Compound	System	Functional	Remark	Initial-state chemical shift of the Zn 1s binding energy from its mean in the defect-free film [eV]	Defect-induced initial-state shift in the Zn 1s binding energy of the same atom [eV]
amorphous GaZnO_x (Ga/Zn = 1/2)	Zn atom (bonded to 5 O; 2.64 Å from the defect) at interstitial H (charge +1; as a hydroxyl; nearest metals Ga at 2.4 Å, Zn at 2.5 Å, Zn at 2.6 Å, Ga at 2.8 Å and Zn at 3.1 Å)	r²SCAN	not checked against measurements; a learned potential made the glass; without the cell's charged background, about 0.2 eV higher per unit of positive charge; with the core hole its sign may differ	0.32	0.52
amorphous InGaZnO4 of low density (4.75 g/cm³)	Zn atom (bonded to 4 O; 2.85 Å from the defect) at an O vacancy (charge +2; the missing O was bonded to 2 In and 1 Ga; nearest metals In at 2.2 Å, Ga at 2.3 Å, Zn at 2.8 Å and In at 3.3 Å)	r²SCAN	not checked against measurements; a learned potential made the glass; includes a lasting rearrangement of the glass; without the cell's charged background, about 0.2 eV higher per unit of positive charge; with the core hole its sign may differ	-0.05	0.11
amorphous InZnO_x (In/Zn = 1/3)	Zn atom (bonded to 4 O; 1.88 Å from the defect) at an O vacancy (charge +2; the missing O was bonded to 1 In and 3 Zn; nearest metals Zn at 1.9 Å, In at 2.6 Å, Zn at 2.7 Å, Zn at 2.7 Å and Zn at 3.1 Å)	r²SCAN	not checked against measurements; a learned potential made the glass; without the cell's charged background, about 0.2 eV higher per unit of positive charge; with the core hole its sign may differ	0.67	0.49
amorphous phase of In-Ga-Zn-O with 5:1:6 cation stoichiometry	Zn atom (neighbours O at 1.85, 1.96, 1.98 and 2.33 Å; nearest metal In at 2.70 Å; 2.7 Å from the defect) at an O vacancy (charge +2; the missing O was bonded to 3 In and 1 Zn; nearest metals In at 2.4 Å, In at 2.5 Å, Zn at 2.7 Å, In at 2.9 Å and Zn at 3.1 Å)	r²SCAN	not checked against measurements; a learned potential made the glass; without the cell's charged background, about 0.2 eV higher per unit of positive charge; with the core hole its sign may differ	0.72	0.71